Calculated properties

| Compound | Case | Method | Remark | Result |
|---|---|---|---|---|
| a 4-atom Ag cluster on bare NiAl(110) | lowest form found, unreacted with the surface | RPBE | the same calculation in r2SCAN+rVV10 missed its lab check; a larger cell may hold a lower, longer shape | binding energy per atom against isolated adatoms (positive if bound) 0.01 eV; energy to detach one atom as an isolated adatom -0.04 eV; energy per atom relative to the bulk metal 0.04 eV; binding energy per atom against free atoms (positive if bound) 1.98 eV; energy to split into adsorbed clusters of 2 and 2 atoms -0.03 eV |
| Rh_3 on α-cristobalite SiO2(101) with 4.9 Cl/nm² | best structure from the search, no reaction with the substrate | PBEsol | the same calculation in r2SCAN+rVV10 missed its lab check; rests on an intact structure that is metastable against reacting with the surface; a cluster reacted with the surface in this method; the flat form may be barely stable, or a saddle; the heaped form may be barely stable, or a saddle | binding energy per atom against isolated adatoms (positive if bound) 0.72 eV; energy to detach one atom as an isolated adatom 1.39 eV; energy per atom relative to the bulk metal 3.70 eV; binding energy per atom against free atoms (positive if bound) 2.98 eV |
| Mn_2/GaN(10-10) (clean surface) | best structure from the search, no reaction with the substrate | rev-vdW-DF2 | the same calculation in r2SCAN+rVV10 missed its lab check | binding energy per atom against isolated adatoms (positive if bound) 0.19 eV; energy to detach one atom as an isolated adatom 0.38 eV; binding energy per atom against free atoms (positive if bound) 2.52 eV |
| a 6-atom Ni cluster on bare TiN(111), ending in Ti | lowest form found, unreacted with the surface | RPBE | the same calculation in r2SCAN+rVV10 missed its lab check; the program warned about an electronic state; the slab's magnetism may be an artefact | binding energy per atom against isolated adatoms (positive if bound) 0.27 eV; energy to detach one atom as an isolated adatom 0.53 eV |
| W_6/β-Si3N4(10-10), NH2 density 4.5 nm⁻², NH density 4.5 nm⁻² | best structure from the search, no reaction with the substrate | PBEsol | the same calculation in r2SCAN+rVV10 missed its lab check; may include a change of the surface itself; rests on an intact structure that is metastable against reacting with the surface | binding energy per atom against isolated adatoms (positive if bound) 4.93 eV; energy to detach one atom as an isolated adatom 6.25 eV |
| cluster of 2 gold atoms on an octahedrally coordinated (1T) HfS2 monolayer | best structure from the search, no reaction with the substrate | HSE06+D3(BJ)//r2SCAN+rVV10 | the same calculation in r2SCAN+rVV10 missed its lab check; rests on an intact structure that is metastable against reacting with the surface; the program warned about an electronic state | binding energy per atom against isolated adatoms (positive if bound) 0.77 eV; energy to detach one atom as an isolated adatom 1.55 eV |
| Ir_2/MgO(100) (clean surface) | best structure from the search, no reaction with the substrate | HSE06+D3(BJ)//r2SCAN+rVV10 | the same calculation in r2SCAN+rVV10 missed its lab check | binding energy per atom against isolated adatoms (positive if bound) 1.04 eV; energy to detach one atom as an isolated adatom 2.08 eV; binding energy per atom against free atoms (positive if bound) 3.10 eV |
| supported Ir_2 cluster on a single layer of MoS2 | best structure from the search, no reaction with the substrate | rev-vdW-DF2 | the same calculation in r2SCAN+rVV10 missed its lab check; rests on an intact structure that is metastable against reacting with the surface | binding energy per atom against isolated adatoms (positive if bound) 0.64 eV; energy to detach one atom as an isolated adatom 1.28 eV; energy per atom relative to the bulk metal 3.62 eV; binding energy per atom against free atoms (positive if bound) 4.08 eV |
| a 3-atom W cluster on 4H-SiC(0001), with one H on each top Si atom | lowest form found, including any reaction with the surface | PBEsol | the same calculation in r2SCAN+rVV10 missed its lab check; it reacts with the surface, and a lower structure may well be missing | binding energy per atom against isolated adatoms (positive if bound) 2.00 eV; energy per atom relative to the bulk metal 3.24 eV; binding energy per atom against free atoms (positive if bound) 5.90 eV |
| a 2-atom Mo cluster on bare AlN(10-10) | lowest form found, unreacted with the surface | PBEsol | the same calculation in r2SCAN+rVV10 missed its lab check | binding energy per atom against isolated adatoms (positive if bound) 1.43 eV; energy to detach one atom as an isolated adatom 2.87 eV; energy per atom relative to the bulk metal 2.74 eV; binding energy per atom against free atoms (positive if bound) 4.38 eV |
| a 2-atom Au cluster on bare α-Al2O3(0001) | lowest form found, unreacted with the surface | r2SCAN+rVV10 | this method missed its lab check; the flat form isn't level | binding energy per atom against isolated adatoms (positive if bound) 1.07 eV; energy to detach one atom as an isolated adatom 2.14 eV; energy per atom relative to the bulk metal 1.52 eV; binding energy per atom against free atoms (positive if bound) 2.30 eV |
| cluster of 2 Ni atoms on Si(111) terminated by a single H on each top Si atom | best structure found, including reacted configurations | HSE06+D3(BJ)//r2SCAN+rVV10 | the same calculation in r2SCAN+rVV10 missed its lab check; an atom lies within the surface; includes the cost of raising sunken adatoms to the surface; it reacts with the surface, and a lower structure may well be missing | binding energy per atom against isolated adatoms (positive if bound) -0.28 eV |
| Rh_2 cluster adsorbed on Cu(100) | best structure from the search, no reaction with the substrate | r2SCAN+rVV10 | this method missed its lab check | binding energy per atom against isolated adatoms (positive if bound) 0.35 eV; energy to detach one atom as an isolated adatom 0.70 eV; energy per atom relative to the bulk metal 1.34 eV; binding energy per atom against free atoms (positive if bound) 4.44 eV |
| Co_2/ZrN(100) (clean surface) | best structure from the search, no reaction with the substrate | r2SCAN+rVV10 | this method missed its lab check | binding energy per atom against isolated adatoms (positive if bound) 0.40 eV; energy to detach one atom as an isolated adatom 0.79 eV; binding energy per atom against free atoms (positive if bound) 3.35 eV |
| Mo_6 cluster adsorbed on Ru(0001) | best structure from the search, no reaction with the substrate | r2SCAN+rVV10 | this method missed its lab check | binding energy per atom against isolated adatoms (positive if bound) 0.09 eV; energy to detach one atom as an isolated adatom 0.27 eV; energy per atom relative to the bulk metal 0.85 eV; binding energy per atom against free atoms (positive if bound) 5.14 eV; energy to split into adsorbed clusters of 4 and 2 atoms 0.77 eV; energy to split into adsorbed clusters of 3 and 3 atoms 0.64 eV |
| supported Mo_2 cluster on a single layer of WSe2 | best structure from the search, no reaction with the substrate | rev-vdW-DF2 | the same calculation in r2SCAN+rVV10 missed its lab check; rests on an intact structure that is metastable against reacting with the surface | binding energy per atom against isolated adatoms (positive if bound) 1.91 eV; energy to detach one atom as an isolated adatom 3.82 eV; energy per atom relative to the bulk metal 4.00 eV; binding energy per atom against free atoms (positive if bound) 2.76 eV |